Relaxed structures from a DFT study of an N vacancy near the interface of pseudomorphic Al0.25Ga0.75N on GaN(0001)

They can include metastable forms and reference structures, such as a clean host or a free molecule. Learned potentials proposed many of the starting structures, and made any amorphous part.

A reaction's end (Al20Ga140HN159, charge +2), relaxed in HSE06:
320
Lattice="12.7344 0 0 0 11.0283 0 0 0 25.7721" pbc="T T T"
N -0.001 1.841 0.717
N 3.182 1.838 0.672
N 6.366 1.84 0.714
N 9.55 1.838 0.672
N 1.588 4.594 0.716
N 4.776 4.594 0.715
N 7.956 4.594 0.715
N 11.144 4.594 0.716
N -0.001 7.353 0.673
N 3.182 7.354 0.715
N 6.366 7.352 0.668
N 9.55 7.354 0.715
N 1.592 10.108 0.716
N 4.772 10.108 0.713
N 7.96 10.108 0.713
N 11.14 10.108 0.716
Ga 1.596 0.922 1.348
Ga 4.77 0.921 1.345
Ga 7.962 0.921 1.345
Ga 11.136 0.922 1.348
Ga 3.183 3.67 1.348
Ga 9.549 3.67 1.348
Ga 1.586 6.437 1.348
Ga 4.78 6.436 1.346
Ga 7.952 6.436 1.346
Ga 11.146 6.437 1.348
Ga -0.001 9.185 1.349
Ga 6.366 9.184 1.343
Ga -0.001 3.676 1.363
Ga 6.366 3.676 1.359
Ga 3.183 9.191 1.359
Ga 9.549 9.191 1.359
N 1.592 0.92 3.299
N 4.772 0.92 3.297
N 7.96 0.92 3.297
N 11.14 0.92 3.299
N 3.182 3.674 3.299
N 6.366 3.676 3.305
N 9.55 3.674 3.299
N 12.733 3.676 3.308
N 1.588 6.434 3.299
N 4.776 6.434 3.297
N 7.956 6.434 3.297
N 11.143 6.434 3.299
N -0.001 9.188 3.3
N 3.182 9.19 3.305
N 6.366 9.188 3.295
N 9.55 9.19 3.305
Ga -0.001 1.837 3.939
Ga 3.183 1.838 3.94
Ga 6.366 1.837 3.935
Ga 9.55 1.838 3.94
Ga 1.592 4.596 3.939
Ga 4.773 4.596 3.936
Ga 7.959 4.596 3.936
Ga 11.14 4.596 3.939
Ga -0.001 7.352 3.941
Ga 3.183 7.351 3.936
Ga 6.366 7.353 3.937
Ga 9.55 7.351 3.936
Ga 1.59 10.11 3.937
Ga 4.776 10.11 3.935
Ga 7.957 10.11 3.935
Ga 11.142 10.11 3.937
N -0.001 1.839 5.895
N 3.182 1.839 5.895
N 6.366 1.838 5.89
N 9.55 1.839 5.895
N 1.59 4.595 5.894
N 4.773 4.595 5.891
N 7.959 4.595 5.891
N 11.142 4.595 5.894
N -0.001 7.351 5.896
N 3.182 7.351 5.892
N 6.366 7.352 5.891
N 9.551 7.351 5.892
N 1.59 10.111 5.892
N 4.775 10.109 5.889
N 7.957 10.109 5.889
N 11.142 10.111 5.892
Ga 1.59 0.919 6.526
Ga 4.775 0.918 6.522
Ga 7.957 0.918 6.522
Ga 11.142 0.919 6.526
Ga -0.001 3.676 6.528
Ga 3.182 3.677 6.526
Ga 6.366 3.676 6.521
Ga 9.55 3.677 6.526
Ga 1.591 6.432 6.526
Ga 4.774 6.433 6.522
Ga 7.958 6.433 6.522
Ga 11.141 6.432 6.526
Ga -0.001 9.191 6.523
Ga 3.183 9.191 6.522
Ga 6.366 9.191 6.522
Ga 9.549 9.191 6.522
N 1.589 0.92 8.487
N 4.775 0.919 8.48
N 7.957 0.919 8.48
N 11.143 0.92 8.487
N 3.181 3.678 8.487
N 6.366 3.676 8.482
N 9.551 3.678 8.487
N 12.733 3.676 8.493
N 1.591 6.431 8.487
N 4.775 6.434 8.48
N 7.957 6.434 8.48
N 11.141 6.431 8.487
N -0.001 9.19 8.481
N 3.183 9.19 8.482
N 6.366 9.191 8.48
N 9.549 9.19 8.482
Ga -0.001 1.838 9.117
Ga 3.185 1.837 9.105
Ga 6.366 1.837 9.108
Ga 9.547 1.837 9.105
Ga 1.591 4.595 9.117
Ga 4.775 4.597 9.107
Ga 7.957 4.597 9.107
Ga 11.141 4.595 9.117
Ga -0.001 7.353 9.105
Ga 3.185 7.352 9.107
Ga 6.366 7.353 9.106
Ga 9.547 7.352 9.107
Ga 1.59 10.108 9.107
Ga 4.776 10.11 9.108
Ga 7.956 10.11 9.108
Ga 11.142 10.108 9.107
N -0.001 1.839 11.094
N 3.186 1.837 11.066
N 6.366 1.836 11.072
N 9.546 1.836 11.066
N 1.59 4.595 11.094
N 4.774 4.598 11.071
N 7.958 4.598 11.071
N 11.142 4.595 11.094
N -0.001 7.355 11.067
N 3.186 7.351 11.071
N 6.366 7.353 11.067
N 9.547 7.351 11.071
N 1.589 10.108 11.072
N 4.778 10.11 11.072
N 7.954 10.11 11.072
N 11.143 10.108 11.072
Ga 1.602 0.914 11.69
Ga 4.776 0.918 11.698
Ga 7.956 0.918 11.698
Ga 11.13 0.914 11.69
Ga -0.001 3.676 11.705
Ga 3.193 3.67 11.69
Ga 6.366 3.675 11.686
Ga 9.539 3.67 11.69
Ga 1.591 6.445 11.69
Ga 4.779 6.435 11.698
Ga 7.954 6.435 11.699
Ga 11.141 6.445 11.69
Ga -0.001 9.191 11.698
Ga 3.186 9.191 11.686
Ga 6.366 9.187 11.7
Ga 9.546 9.191 11.686
N 6.366 3.674 13.644
N 3.187 9.191 13.644
N 9.545 9.191 13.644
N 1.631 0.927 13.664
N 4.746 0.935 13.668
N 7.986 0.935 13.668
N 11.101 0.927 13.664
N 3.195 3.638 13.664
N 9.536 3.637 13.664
N 12.733 3.676 13.727
N 4.806 6.45 13.67
N 7.927 6.45 13.67
N 1.565 6.464 13.664
N 11.167 6.465 13.664
N -0.001 9.158 13.67
N 6.366 9.155 13.668
Ga -0.001 1.783 14.222
Ga 1.639 4.623 14.223
Ga 11.093 4.623 14.222
Al 3.191 1.834 14.258
Ga 6.366 1.838 14.274
Al 9.541 1.834 14.258
Ga 4.787 4.597 14.273
Ga 7.945 4.597 14.273
Al -0.001 7.359 14.258
Ga 3.194 7.362 14.273
Al 6.366 7.355 14.262
Ga 9.538 7.362 14.273
Ga 1.598 10.098 14.272
Ga 4.777 10.109 14.274
Ga 7.955 10.109 14.274
Ga 11.134 10.098 14.272
N 3.182 1.839 16.163
N 9.551 1.838 16.163
N -0.001 1.851 16.231
N 6.366 1.872 16.239
N 1.579 4.589 16.232
N 4.804 4.577 16.241
N 7.928 4.577 16.241
N 11.153 4.589 16.231
N -0.001 7.352 16.164
N 3.182 7.387 16.241
N 6.366 7.352 16.165
N 9.55 7.387 16.241
N 1.621 10.092 16.241
N 4.745 10.092 16.239
N 7.988 10.092 16.239
N 11.111 10.092 16.241
Al 12.733 3.676 16.353
Ga 1.611 0.916 16.825
Ga 4.774 0.919 16.836
Ga 7.959 0.919 16.836
Ga 11.121 0.916 16.825
Ga 3.196 3.661 16.825
Al 6.366 3.672 16.829
Ga 9.536 3.66 16.825
Ga 4.785 6.439 16.835
Ga 7.948 6.438 16.835
Ga 1.585 6.452 16.825
Ga 11.147 6.452 16.825
Ga -0.001 9.187 16.834
Al 3.187 9.192 16.829
Ga 6.366 9.182 16.837
Al 9.545 9.192 16.829
N 6.366 3.67 18.726
N 3.182 9.194 18.726
N 9.55 9.193 18.726
N 4.737 0.941 18.797
N 7.995 0.94 18.797
N 1.619 0.951 18.792
N 11.113 0.95 18.792
N 3.169 3.635 18.791
N 9.563 3.635 18.791
N 1.549 6.443 18.792
N 4.805 6.45 18.798
N 7.927 6.449 18.798
N 11.183 6.443 18.792
N -0.001 9.15 18.798
N 6.366 9.154 18.797
H 12.73 3.671 18.926
Al 3.19 1.833 19.416
Ga 6.366 1.839 19.41
Al 9.542 1.833 19.416
Ga 4.804 4.597 19.411
Ga 7.928 4.597 19.411
Al -0.001 7.357 19.416
Ga 3.203 7.378 19.411
Al 6.366 7.357 19.406
Ga 9.529 7.377 19.411
Ga 1.604 10.084 19.412
Ga 4.774 10.108 19.409
Ga 7.958 10.108 19.409
Ga 11.127 10.084 19.412
Ga 12.733 1.676 19.477
Ga 1.738 4.68 19.479
Ga 10.997 4.678 19.478
N 3.182 1.839 21.295
N 9.551 1.839 21.295
N 6.366 7.35 21.292
N -0.001 7.354 21.295
N -0.001 1.879 21.366
N 6.366 1.875 21.361
N 1.556 4.576 21.366
N 4.804 4.575 21.36
N 7.929 4.574 21.36
N 11.176 4.576 21.366
N 3.179 7.388 21.36
N 9.553 7.388 21.36
N 1.622 10.095 21.36
N 4.741 10.09 21.361
N 7.991 10.09 21.361
N 11.11 10.095 21.36
Ga 1.618 0.917 21.997
Ga 4.773 0.918 21.98
Ga 7.959 0.919 21.98
Ga 11.114 0.917 21.997
Ga 3.2 3.655 21.997
Al 6.366 3.673 21.98
Ga 9.532 3.655 21.997
Al 12.733 3.677 21.988
Ga 4.785 6.439 21.98
Ga 7.947 6.439 21.98
Ga 1.581 6.459 21.997
Ga 11.15 6.458 21.997
Ga -0.001 9.188 21.984
Al 3.186 9.192 21.98
Ga 6.366 9.18 21.977
Al 9.546 9.192 21.98
N 1.624 0.94 23.932
N 4.739 0.939 23.926
N 7.993 0.939 23.926
N 11.108 0.94 23.932
N 3.181 3.637 23.931
N 9.551 3.637 23.931
N 6.366 3.677 23.864
N 12.733 3.676 23.861
N 1.556 6.452 23.932
N 4.808 6.453 23.926
N 7.924 6.453 23.926
N 11.176 6.452 23.932
N -0.001 9.151 23.928
N 3.181 9.19 23.864
N 6.366 9.151 23.925
N 9.551 9.19 23.864
Ga -0.001 1.843 24.549
Ga 6.366 1.843 24.542
Ga 1.586 4.593 24.549
Ga 4.782 4.595 24.545
Ga 7.95 4.595 24.545
Ga 11.146 4.593 24.549
Ga 3.186 7.359 24.545
Al 6.366 7.353 24.548
Ga 9.546 7.359 24.545
Ga 1.596 10.104 24.547
Ga 4.771 10.106 24.541
Ga 7.962 10.106 24.541
Ga 11.136 10.104 24.547
Al 3.185 1.837 24.555
Al 9.547 1.837 24.555
Al -0.001 7.354 24.556

A reaction's end (Al20Ga140HN159, charge +2), relaxed in HSE06:
320
Lattice="12.7344 0 0 0 11.0283 0 0 0 25.7721" pbc="T T T"
N 3.179 1.841 0.677
N 6.363 1.842 0.72
N 9.547 1.84 0.681
N 12.73 1.842 0.727
N 1.586 4.597 0.727
N 4.772 4.596 0.721
N 7.952 4.596 0.725
N 11.14 4.597 0.729
N 3.179 7.356 0.721
N 6.363 7.354 0.676
N 9.546 7.357 0.725
N 12.731 7.355 0.682
N 1.589 10.111 0.722
N 4.769 10.111 0.718
N 7.957 10.11 0.72
N 11.137 10.111 0.724
Ga 1.593 0.924 1.348
Ga 4.766 0.924 1.344
Ga 7.959 0.923 1.346
Ga 3.18 3.672 1.348
Ga 9.546 3.672 1.35
Ga 1.583 6.439 1.349
Ga 4.776 6.438 1.345
Ga 7.949 6.438 1.347
Ga 6.363 9.187 1.342
Ga 12.731 9.187 1.349
Ga 11.133 0.924 1.35
Ga 6.362 3.678 1.359
Ga 12.73 3.678 1.363
Ga 11.143 6.439 1.35
Ga 3.18 9.192 1.357
Ga 9.546 9.193 1.36
N 1.591 0.922 3.305
N 4.77 0.921 3.3
N 7.959 0.922 3.302
N 11.139 0.922 3.307
N 3.18 3.675 3.305
N 6.365 3.678 3.31
N 9.549 3.675 3.307
N 12.732 3.677 3.316
N 1.587 6.435 3.306
N 4.774 6.435 3.301
N 7.955 6.435 3.304
N 11.142 6.434 3.307
N 3.181 9.191 3.309
N 6.365 9.189 3.298
N 9.549 9.191 3.312
N 12.732 9.189 3.306
Ga 3.182 1.839 3.938
Ga 6.365 1.838 3.931
Ga 9.548 1.839 3.941
Ga 12.732 1.839 3.938
Ga 1.59 4.596 3.938
Ga 4.772 4.597 3.933
Ga 7.958 4.596 3.935
Ga 11.14 4.596 3.939
Ga 3.182 7.352 3.933
Ga 6.365 7.354 3.934
Ga 9.549 7.352 3.936
Ga 12.732 7.352 3.941
Ga 1.589 10.111 3.934
Ga 4.775 10.111 3.93
Ga 7.955 10.11 3.932
Ga 11.141 10.111 3.935
N 0 1.84 5.902
N 3.183 1.838 5.899
N 6.367 1.837 5.89
N 9.551 1.839 5.903
N 1.59 4.594 5.902
N 4.774 4.595 5.894
N 7.961 4.594 5.897
N 11.144 4.594 5.904
N -0.001 7.35 5.902
N 3.183 7.351 5.894
N 6.367 7.352 5.892
N 9.553 7.35 5.898
N 1.591 10.111 5.894
N 4.776 10.109 5.889
N 7.958 10.109 5.891
N 11.142 10.111 5.896
Ga 1.591 0.919 6.522
Ga 4.777 0.917 6.516
Ga 7.956 0.917 6.517
Ga 11.143 0.919 6.523
Ga 0 3.676 6.529
Ga 3.184 3.677 6.522
Ga 6.367 3.674 6.516
Ga 9.552 3.678 6.526
Ga 1.594 6.432 6.523
Ga 4.777 6.434 6.516
Ga 7.957 6.434 6.518
Ga 11.141 6.431 6.527
Ga 0 9.191 6.516
Ga 3.185 9.191 6.515
Ga 6.367 9.19 6.517
Ga 9.549 9.191 6.517
N 1.591 0.918 8.49
N 4.78 0.917 8.477
N 7.958 0.916 8.479
N 11.147 0.918 8.492
N 0.001 3.675 8.51
N 3.184 3.677 8.489
N 6.37 3.673 8.48
N 9.557 3.678 8.5
N 1.595 6.429 8.492
N 4.78 6.433 8.477
N 7.958 6.433 8.481
N 11.143 6.426 8.5
N 0.001 9.189 8.478
N 3.187 9.19 8.479
N 6.369 9.189 8.479
N 9.55 9.189 8.482
Ga 0.003 1.831 9.112
Ga 3.192 1.834 9.095
Ga 6.368 1.835 9.104
Ga 9.546 1.831 9.097
Ga 1.599 4.595 9.112
Ga 4.782 4.598 9.099
Ga 7.955 4.598 9.101
Ga 11.145 4.593 9.121
Ga 0.004 7.356 9.096
Ga 3.194 7.353 9.1
Ga 6.368 7.354 9.104
Ga 9.545 7.353 9.101
Ga 1.595 10.103 9.099
Ga 4.78 10.109 9.104
Ga 7.956 10.108 9.105
Ga 11.144 10.102 9.1
N 0.004 1.831 11.11
N 3.196 1.832 11.056
N 6.37 1.835 11.069
N 9.544 1.829 11.062
N 1.6 4.594 11.109
N 4.785 4.6 11.063
N 7.96 4.598 11.07
N 11.153 4.589 11.145
N 9.546 7.35 11.071
N 0.005 7.359 11.062
N 3.196 7.35 11.063
N 6.371 7.351 11.067
N 1.596 10.1 11.063
N 4.784 10.109 11.068
N 7.956 10.107 11.071
N 11.145 10.1 11.065
Ga 1.623 0.9 11.677
Ga 4.784 0.913 11.7
Ga 7.951 0.911 11.701
Ga 11.122 0.9 11.679
Ga 0.027 3.661 11.674
Ga 3.217 3.661 11.677
Ga 6.368 3.671 11.687
Ga 9.52 3.652 11.67
Ga 4.784 6.434 11.7
Ga 7.953 6.435 11.701
Ga 1.602 6.46 11.679
Ga 11.146 6.471 11.669
Ga 0.005 9.196 11.698
Ga 3.195 9.189 11.685
Ga 6.368 9.185 11.703
Ga 9.545 9.192 11.687
N 1.653 0.91 13.639
N 11.084 0.907 13.643
N 3.224 3.629 13.64
N 6.377 3.669 13.642
N 1.575 6.49 13.643
N 3.197 9.192 13.639
N 9.543 9.184 13.643
N 4.754 0.934 13.666
N 7.987 0.933 13.668
N 9.534 3.629 13.672
N 4.81 6.446 13.669
N 7.929 6.446 13.671
N 11.172 6.473 13.672
N 0.001 9.16 13.668
N 6.369 9.152 13.669
N 0.017 3.667 13.877
Ga 11.089 4.627 14.003
Ga 0.001 1.673 14.199
Ga 1.736 4.677 14.199
Al 3.2 1.829 14.264
Ga 6.368 1.835 14.287
Al 9.54 1.816 14.271
Ga 4.805 4.595 14.286
Ga 7.936 4.602 14.289
Al 0.015 7.369 14.27
Ga 3.21 7.374 14.288
Al 6.366 7.355 14.273
Ga 9.525 7.367 14.289
Ga 1.613 10.086 14.284
Ga 4.783 10.111 14.287
Ga 7.953 10.106 14.285
Ga 11.128 10.082 14.288
Al 0.079 3.63 15.963
N 0.003 1.814 16.173
N 3.179 1.842 16.158
N 9.549 1.832 16.164
N 6.366 1.874 16.244
N 1.613 4.605 16.173
N 4.804 4.578 16.243
N 7.923 4.58 16.245
N 0.003 7.358 16.162
N 3.179 7.389 16.244
N 6.366 7.35 16.169
N 9.544 7.391 16.244
N 1.625 10.095 16.241
N 4.742 10.092 16.244
N 7.985 10.09 16.242
N 11.109 10.094 16.245
N 11.205 4.559 16.391
Ga 1.609 0.923 16.85
Ga 4.766 0.921 16.852
Ga 7.951 0.911 16.856
Ga 11.132 0.925 16.853
Ga 9.468 3.622 16.872
Ga 3.189 3.662 16.85
Al 6.353 3.673 16.854
Ga 1.584 6.441 16.852
Ga 4.779 6.439 16.854
Ga 7.94 6.443 16.865
Ga 11.148 6.531 16.871
Ga 0.006 9.199 16.854
Al 3.184 9.192 16.852
Ga 6.36 9.181 16.855
Al 9.542 9.203 16.854
H 11.546 4.363 17.352
N 6.358 3.681 18.741
N 3.164 9.194 18.74
N 9.556 9.195 18.741
N 4.728 0.945 18.803
N 7.992 0.944 18.806
N 1.593 0.975 18.798
N 11.125 0.975 18.8
N 3.136 3.646 18.799
N 9.57 3.647 18.814
N 1.531 6.421 18.799
N 11.179 6.43 18.813
N 4.795 6.455 18.805
N 7.923 6.456 18.811
N 6.36 9.157 18.806
N 12.728 9.153 18.803
Al 3.17 1.845 19.419
Ga 6.358 1.847 19.422
Al 9.547 1.84 19.429
Ga 12.726 1.91 19.442
Ga 1.528 4.568 19.442
Ga 4.763 4.599 19.422
Ga 7.941 4.601 19.434
Ga 3.171 7.356 19.421
Al 6.356 7.358 19.421
Ga 9.541 7.363 19.434
Al 12.73 7.355 19.428
Ga 1.584 10.119 19.423
Ga 4.758 10.108 19.42
Ga 7.959 10.107 19.424
Ga 11.139 10.118 19.424
Ga 11.171 4.578 19.505
N 3.174 1.843 21.299
N 9.545 1.843 21.307
N 6.359 7.354 21.303
N 12.726 7.358 21.306
N 6.36 1.878 21.371
N 12.726 1.887 21.385
N 1.545 4.579 21.384
N 4.795 4.579 21.369
N 7.92 4.58 21.377
N 11.164 4.583 21.418
N 3.171 7.391 21.368
N 9.546 7.394 21.377
N 1.615 10.1 21.369
N 4.735 10.094 21.369
N 7.985 10.094 21.372
N 11.105 10.1 21.37
Ga 1.597 0.928 21.991
Ga 4.76 0.926 21.984
Ga 7.957 0.925 21.987
Ga 11.124 0.927 21.995
Ga 3.178 3.667 21.99
Al 6.356 3.678 21.985
Ga 9.53 3.664 22.007
Al 12.729 3.679 22.014
Ga 1.576 6.446 21.994
Ga 4.774 6.441 21.985
Ga 7.941 6.443 21.991
Ga 11.143 6.457 22.007
Al 3.176 9.195 21.982
Ga 6.359 9.184 21.985
Al 9.543 9.198 21.987
Ga 12.728 9.19 21.989
N 1.619 0.943 23.938
N 4.734 0.942 23.933
N 7.987 0.942 23.936
N 11.103 0.942 23.94
N 3.176 3.64 23.937
N 9.542 3.639 23.947
N 6.36 3.68 23.872
N 12.728 3.679 23.891
N 1.55 6.456 23.939
N 4.802 6.456 23.934
N 7.919 6.456 23.938
N 11.171 6.459 23.948
N 3.176 9.193 23.87
N 6.361 9.154 23.934
N 9.546 9.194 23.874
N 12.728 9.154 23.936
Ga 6.36 1.846 24.543
Ga 4.774 4.596 24.545
Ga 7.944 4.596 24.55
Ga 3.178 7.362 24.545
Ga 1.591 10.109 24.546
Ga 4.764 10.11 24.541
Ga 7.957 10.11 24.544
Ga 11.132 10.109 24.548
Al 3.178 1.841 24.555
Al 9.543 1.839 24.56
Ga 12.729 1.844 24.553
Ga 1.583 4.597 24.553
Ga 11.14 4.596 24.555
Al 6.36 7.356 24.552
Ga 9.542 7.363 24.55
Al 12.73 7.357 24.56

A reaction's end (Al20Ga140HN159, charge +2), relaxed in r2SCAN:
320
Lattice="12.7344 0 0 0 11.0283 0 0 0 25.7721" pbc="T T T"
N -0.001 1.835 0.729
N 3.182 1.835 0.68
N 6.366 1.836 0.721
N 9.55 1.835 0.68
N 1.59 4.591 0.728
N 4.776 4.59 0.721
N 7.957 4.59 0.721
N 11.142 4.59 0.728
N -0.001 7.348 0.68
N 3.182 7.35 0.722
N 6.366 7.348 0.673
N 9.55 7.35 0.722
N 1.592 10.104 0.726
N 4.772 10.104 0.72
N 7.96 10.104 0.72
N 11.14 10.104 0.726
Ga 4.769 0.918 1.347
Ga 7.963 0.918 1.347
Ga 4.78 6.432 1.346
Ga 7.952 6.432 1.346
Ga 6.366 9.18 1.344
Ga 1.596 0.918 1.352
Ga 11.135 0.918 1.352
Ga 3.183 3.667 1.351
Ga 6.366 3.672 1.358
Ga 9.549 3.667 1.351
Ga 12.733 3.672 1.364
Ga 1.586 6.433 1.351
Ga 11.146 6.433 1.351
Ga 3.183 9.186 1.36
Ga 9.549 9.186 1.36
Ga 12.733 9.18 1.352
N 1.592 0.919 3.307
N 4.771 0.919 3.303
N 7.96 0.919 3.303
N 11.14 0.919 3.307
N 3.181 3.672 3.307
N 6.366 3.675 3.309
N 9.55 3.672 3.307
N 12.733 3.674 3.316
N 1.588 6.432 3.307
N 4.775 6.433 3.301
N 7.956 6.433 3.301
N 11.143 6.432 3.307
N 3.182 9.188 3.311
N 6.366 9.187 3.299
N 9.55 9.188 3.311
N 12.733 9.186 3.307
Ga -0.001 1.836 3.94
Ga 3.182 1.837 3.942
Ga 6.366 1.836 3.932
Ga 9.55 1.837 3.942
Ga 1.591 4.594 3.939
Ga 4.773 4.594 3.934
Ga 7.959 4.594 3.934
Ga 11.141 4.594 3.939
Ga 3.183 7.35 3.935
Ga 9.549 7.35 3.935
Ga -0.001 7.35 3.942
Ga 6.366 7.351 3.934
Ga 1.59 10.109 3.937
Ga 4.776 10.108 3.932
Ga 7.956 10.108 3.932
Ga 11.142 10.109 3.937
N -0.001 1.84 5.903
N 3.181 1.839 5.902
N 6.366 1.838 5.89
N 9.551 1.839 5.902
N 1.589 4.595 5.902
N 4.773 4.596 5.894
N 7.959 4.596 5.894
N 11.143 4.595 5.902
N -0.001 7.352 5.901
N 3.182 7.352 5.894
N 6.366 7.353 5.89
N 9.551 7.352 5.894
N 1.591 10.113 5.897
N 4.775 10.11 5.89
N 7.957 10.11 5.89
N 11.142 10.113 5.897
Ga 1.589 0.921 6.527
Ga 4.777 0.918 6.517
Ga 7.955 0.918 6.517
Ga 11.143 0.921 6.527
Ga -0.001 3.677 6.529
Ga 3.183 3.679 6.523
Ga 6.366 3.676 6.516
Ga 9.549 3.679 6.523
Ga 1.592 6.434 6.523
Ga 4.776 6.435 6.516
Ga 7.956 6.435 6.516
Ga 11.139 6.434 6.523
Ga -0.001 9.193 6.518
Ga 3.184 9.192 6.517
Ga 6.366 9.191 6.518
Ga 9.548 9.192 6.517
N 1.586 0.924 8.499
N 4.776 0.92 8.478
N 7.955 0.92 8.478
N 11.146 0.924 8.499
N 3.181 3.682 8.491
N 6.366 3.677 8.478
N 9.551 3.682 8.491
N 12.733 3.679 8.508
N 1.593 6.434 8.49
N 4.777 6.437 8.476
N 7.955 6.437 8.476
N 11.139 6.434 8.49
N -0.001 9.194 8.479
N 3.184 9.195 8.48
N 6.366 9.193 8.478
N 9.548 9.195 8.48
Ga -0.001 1.842 9.121
Ga 3.191 1.839 9.097
Ga 6.366 1.84 9.104
Ga 9.541 1.839 9.096
Ga 1.595 4.601 9.113
Ga 4.78 4.603 9.1
Ga 7.952 4.603 9.1
Ga 11.137 4.601 9.113
Ga -0.001 7.358 9.096
Ga 3.191 7.357 9.1
Ga 6.366 7.357 9.104
Ga 9.542 7.357 9.1
Ga 1.592 10.106 9.101
Ga 4.779 10.112 9.105
Ga 7.954 10.112 9.105
Ga 11.14 10.106 9.101
N 3.194 1.839 11.06
N 6.366 1.842 11.068
N 9.539 1.839 11.06
N -0.001 1.851 11.141
N 1.593 4.603 11.108
N 4.779 4.606 11.062
N 7.954 4.606 11.062
N 11.139 4.603 11.108
N -0.001 7.365 11.057
N 3.192 7.358 11.062
N 6.366 7.357 11.065
N 9.54 7.358 11.062
N 1.591 10.108 11.069
N 4.78 10.115 11.069
N 7.952 10.115 11.069
N 11.141 10.108 11.069
Ga 1.627 0.906 11.668
Ga 4.785 0.918 11.701
Ga 7.947 0.918 11.701
Ga 11.105 0.906 11.668
Ga -0.001 3.708 11.678
Ga 3.21 3.671 11.678
Ga 6.366 3.68 11.685
Ga 9.522 3.671 11.678
Ga 4.781 6.439 11.7
Ga 7.951 6.439 11.7
Ga 1.596 6.469 11.678
Ga 11.136 6.469 11.678
Ga -0.001 9.197 11.697
Ga 3.194 9.194 11.687
Ga 6.366 9.19 11.703
Ga 9.538 9.194 11.687
N 3.22 3.631 13.641
N 9.511 3.632 13.642
N 6.366 3.674 13.639
N 1.569 6.495 13.64
N 11.163 6.495 13.64
N 3.19 9.202 13.641
N 9.542 9.202 13.641
N 1.642 0.928 13.67
N 4.747 0.937 13.666
N 7.984 0.937 13.666
N 11.09 0.928 13.669
N 4.806 6.453 13.668
N 7.926 6.453 13.668
N -0.001 9.166 13.666
N 6.366 9.157 13.669
N -0.001 3.696 13.875
Ga -0.001 1.774 14.003
Ga 1.735 4.681 14.198
Ga 10.996 4.681 14.198
Al 3.207 1.841 14.271
Ga 6.366 1.84 14.284
Al 9.525 1.841 14.271
Ga 4.801 4.602 14.288
Ga 7.93 4.603 14.288
Al -0.001 7.366 14.265
Ga 3.204 7.376 14.286
Al 6.366 7.358 14.273
Ga 9.528 7.376 14.286
Ga 1.599 10.087 14.286
Ga 4.783 10.114 14.288
Ga 7.949 10.114 14.288
Ga 11.132 10.087 14.286
Al -0.001 3.766 15.958
N 3.188 1.84 16.162
N 9.545 1.84 16.162
N 6.366 1.875 16.24
N 1.609 4.611 16.174
N 4.804 4.572 16.243
N 7.928 4.572 16.243
N 11.123 4.611 16.174
N -0.001 7.35 16.158
N 6.366 7.349 16.167
N 3.182 7.387 16.241
N 9.55 7.387 16.241
N 1.622 10.085 16.241
N 4.742 10.091 16.244
N 7.99 10.091 16.244
N 11.111 10.084 16.24
N -0.001 1.911 16.39
Ga 1.678 0.876 16.871
Ga 4.783 0.918 16.856
Ga 7.949 0.917 16.856
Ga 11.054 0.875 16.871
Ga 3.185 3.667 16.854
Al 6.366 3.673 16.853
Ga 9.547 3.667 16.854
Ga 1.585 6.444 16.852
Ga 4.783 6.434 16.853
Ga 7.949 6.433 16.852
Ga 11.148 6.444 16.852
Al 3.192 9.18 16.853
Ga 6.366 9.178 16.855
Al 9.54 9.18 16.853
Ga 12.733 9.175 16.861
H 12.731 2.307 17.355
N 6.366 3.671 18.74
N 3.17 9.181 18.739
N 9.562 9.18 18.739
N 4.734 0.934 18.805
N 7.998 0.934 18.805
N 1.606 0.95 18.813
N 11.126 0.95 18.813
N 3.144 3.631 18.799
N 9.588 3.631 18.8
N 1.54 6.408 18.799
N 4.803 6.445 18.804
N 7.929 6.445 18.803
N 11.193 6.408 18.799
N -0.001 9.137 18.807
N 6.366 9.146 18.806
Al 3.182 1.834 19.428
Ga 6.366 1.838 19.425
Al 9.55 1.834 19.428
Ga 1.531 4.55 19.44
Ga 4.771 4.59 19.422
Ga 7.96 4.589 19.422
Ga 11.201 4.55 19.44
Ga 3.178 7.34 19.423
Al 6.366 7.345 19.418
Ga 9.554 7.339 19.423
Al 12.733 7.334 19.422
Ga 1.589 10.095 19.435
Ga 4.766 10.096 19.423
Ga 7.965 10.096 19.423
Ga 11.143 10.095 19.435
Ga -0.001 1.884 19.497
N 3.181 1.831 21.305
N 9.551 1.831 21.305
N -0.001 7.344 21.301
N 6.366 7.343 21.3
N -0.001 1.867 21.413
N 6.366 1.867 21.371
N 1.551 4.564 21.384
N 4.803 4.567 21.368
N 7.929 4.566 21.368
N 11.18 4.564 21.384
N 3.178 7.38 21.369
N 9.554 7.379 21.369
N 1.622 10.084 21.377
N 4.74 10.082 21.371
N 7.992 10.082 21.371
N 11.11 10.084 21.377
Ga 1.61 0.909 22.006
Ga 4.77 0.914 21.988
Ga 7.963 0.913 21.988
Ga 11.123 0.909 22.006
Al -0.001 3.672 22.015
Ga 3.186 3.658 21.994
Al 6.366 3.668 21.983
Ga 9.546 3.658 21.993
Ga 1.582 6.433 21.992
Ga 4.78 6.429 21.985
Ga 7.951 6.43 21.985
Ga 11.15 6.433 21.992
Al 3.183 9.181 21.986
Ga 6.366 9.174 21.985
Al 9.548 9.18 21.986
Ga 12.733 9.173 21.994
N 1.626 0.932 23.946
N 4.739 0.933 23.936
N 7.993 0.933 23.936
N 11.105 0.932 23.947
N 3.181 3.63 23.939
N 9.55 3.63 23.939
N 6.366 3.671 23.869
N 12.733 3.67 23.892
N 1.555 6.446 23.938
N 4.808 6.447 23.933
N 7.924 6.447 23.933
N 11.177 6.446 23.938
N 6.366 9.144 23.934
N 12.733 9.143 23.94
N 3.181 9.183 23.872
N 9.55 9.183 23.872
Ga 6.366 1.838 24.544
Ga 4.779 4.588 24.546
Ga 7.953 4.587 24.546
Ga 3.183 7.351 24.546
Ga 9.549 7.351 24.546
Ga 4.77 10.101 24.544
Ga 7.962 10.101 24.544
Ga -0.001 1.835 24.556
Al 3.185 1.832 24.559
Al 9.547 1.832 24.559
Ga 1.589 4.588 24.555
Ga 11.143 4.588 24.555
Al -0.001 7.345 24.558
Al 6.366 7.347 24.551
Ga 1.596 10.098 24.552
Ga 11.136 10.098 24.552
